First-principles data

harmonic transition-state theory on optB88-vdW//rev-vdW-DF2 gives the reaction HCOOH* → COOH* + H* on Ru(10-15) precovered with 1.8 PhEt per nm² (1.69 nm² cell, PhEt: ethylbenzene) (remark: the same calculation in rev-vdW-DF2 missed its lab check on clean surfaces' barriers; the saddle is mainly another motion than the bond's breaking) a 300 °C reverse rate constant per site at unit coverages, log10(k/s⁻¹) of 5.5.
rev-vdW-DF2//r²SCAN+rVV10 predicts that H2O2/Si(111):Cl, with each top-layer Si bonded to a single Cl (molecular adsorption, coverage 0.87 nm⁻²) (remark: not checked against measurements; at best metastable, as a reacted form is lower in r2SCAN+rVV10) has an adsorption energy, negative when adsorption is favourable of -0.16 eV.
HSE06-D3(BJ)//r²SCAN+rVV10 gives the reaction C2H5* + H* → C2H6(g) (recombinative desorption) at two bonded surface atoms (In-C2H5 and P-H) on otherwise adsorbate-free InP(110) surface (1.47 nm² slab cell) (remark: r2SCAN+rVV10 missed its lab check on barriers; a higher saddle may lie on the way) an activation energy E_a of 1.78 eV and a backward barrier from the adsorbed products of 2.18 eV.
transition-state theory on r²SCAN+rVV10 gives a hafnium adatom on silver (111) (remark: this method missed its lab check on barriers; functionals disagree on its spin; the prefactor is assumed, and may be tenfold off; only a scale, as the barrier is under 3 kT) a k_hop per path along the easiest direction (T = 25 °C) of 4e+12 s⁻¹, a k_hop per path along the easiest direction (T = 100 °C) of 5.5e+12 s⁻¹, a k_hop per path along the easiest direction (T = 250 °C) of 8.5e+12 s⁻¹ and a k_hop per path along the easiest direction (T = 400 °C) of 1.2e+13 s⁻¹.
r²SCAN predicts that Te on As's site next to interstitial H in zinc-blende GaAs (F-43m) (charge 0, C3v symmetry, local vibrational mode: the 2nd highest of 2, a bend or wag of H across its bond to Ga, 2-fold degenerate) has a kinetic energy distribution (KED) fraction for the H atom in the defect of 0.99.
rev-vdW-DF2 on r²SCAN+rVV10 geometries gives one Ne atom in vitreous HfAl2O5 (most stable location in one simulation box, center-to-nearest-atom distance in undisturbed glass: 2.25 Å, shortest contact: Ne···O 2.41 Å) (remark: not checked against measurements; a learned potential made the glass) an incorporation energy E_inc (free-gas reference, negative means bound) of 0.70 eV.
optB88-vdW//rev-vdW-DF2 gives adsorbed CH3 on the silicon-terminated (10-12) surface of NbSi2 already bearing 7.8 CH3O per square nanometer (simulation cell of 1.53 nm² in the surface plane) (remark: the same calculation in rev-vdW-DF2 missed its lab check on clean surfaces; the surface itself rearranges; the layer rearranges into a higher form than its reference, and a lower one may exist) a surface binding energy of the adsorbate, E_b (negative if bound) of -1.73 eV and a shift in adsorption energy vs. the clean surface (positive if weaker) of 0.75 eV.
rev-vdW-DF2 gives the reaction Sc(N(CH3)2)3* → Sc(CH3NCH2)(N(CH3)2)2* + H* on Sc/Si-terminated ScSi(010) (axes c < a < b) (remark: this method puts whole depositions too far uphill) a Δ_rE for separately adsorbed species of -0.55 eV.
RPBE//rev-vdW-DF2 predicts that the elementary step AlCl2F* + * → AlClF* + Cl* on NiAl(100) with Al termination has an energy barrier for the surface reaction from the adsorbed initial state of 0.21 eV and a transition-state energy relative to the gas-phase reactant of -1.77 eV.
r²SCAN+rVV10 predicts that Hf incorporated on the Al sublattice in ordered Ga0.5Al0.5Sb (P-4m2) (ordered alloy) has an unpaired electron count at charge +1 of 0.0, an unpaired electron count at charge 0 of 1 and a local magnetic moment on the Hf atom in charge state 0, within its PAW sphere of 0.44 μ_B.
TASK on r²SCAN geometries predicts that F-43m AlSb containing 2.7×10²⁰ cm⁻³ of Zn_Al defects (1.56% of Al sites) (periodic dopant array, charge state q = 0, cell fixed to the undoped r2SCAN+rVV10 lattice, no SOC) (remark: not checked against measurements) has a conduction valley offset ΔE_L from the band edge (undoped host) of 0.373 eV, a change from undoped to doped in the band-edge-referenced energy of the L conduction valley of -0.008 eV, an energy of the zone-centre electron valley measured from the conduction-band edge, without doping of 0.956 eV and a doping shift ΔE_Γ − ΔE_c of the CB valley at Γ relative to the band edge of -0.009 eV.
r²SCAN on r²SCAN+rVV10 geometries predicts that a surface Al atom (bonded to 4 N, and to W of the adsorbate; 1.1 Å below the adsorbate-free surface's top heavy atom) beside reacted W(NtBu)2(NMe2)2 (split into C10H24N3W (on Al and N) and C2H6N (on Al)) on clean AlN(10-10) surface (at a coverage of 0.59/nm²) (remark: other products may be lower) has a net Bader charge of the aluminum atom in the ground state of 2.38 e and a final-state Bader charge of Al, including the core-hole charge of 2.65 e.
rev-vdW-DF2 predicts that AlH2Cl on Al-terminated D0₂₃-ZrAl3(110) (remark: this method missed its lab check on binding energies) has an adsorption free energy in the harmonic approximation at 200 °C and 10 Pa of -0.85 eV, an adsorption free energy in the harmonic approximation at 300 °C and 10 Pa of -0.59 eV and an adsorption free energy in the harmonic approximation at 400 °C and 10 Pa of -0.34 eV.
r²SCAN molecular dynamics gives a recoiling N atom in Si3N4 (β-Si3N4 structure, on a threefold axis, bonded to 3 Si, 182-atom cell at 0 K, kicked along [-0.96 1 -0.04 0.97], 15° from pointing at a bonded neighbour, on a line that passes 0.5 Å from the Si atom 1.7 Å ahead, one trajectory after a recoil of 42.8 eV) a recoil atom displacement after 26.39 fs of 2.18 Å, a recoil atom displacement after 38.66 fs of 2.17 Å, a recoil atom displacement after 58.76 fs of 2.85 Å, a recoil atom displacement after 89.06 fs of 3.01 Å, a recoil atom displacement after 130.44 fs of 2.80 Å and a recoil atom displacement after 195.22 fs of 2.92 Å.
r²SCAN+rVV10//rev-vdW-DF2 predicts that the CH3OH* → CH2OH* + H* step on Mo(110) with a PhCH3 precoverage of 1.1 nm⁻² (simulation cell of 1.75 nm² in the surface plane) (remark: the same calculation in rev-vdW-DF2 missed its lab check on clean surfaces' barriers; any barrier to entering the layer is left out) has a transition-state energy relative to the gas-phase reactant of -0.15 eV.
HSE predicts that Fe on Ga's site next to Zn on Ga's site in beta-Ga2O3 (C2/m) (charge -1, spin 5/2, on the Ga site with 4 O at a mean 1.84 Å and the Ga site with 6 O at a mean 2.00 Å, about C1 symmetry, nucleus: Ga with 6 O at 1.89 to 2.09 Å, 3.02 Å from the atom with the most spin) (remark: the isotropic part lacks core polarization) has a gallium-69 contact hyperfine constant of 7.53 MHz and a dipolar hyperfine coupling T(⁶⁹Ga) (A∥ = A_iso + 2T) of 0.86 MHz.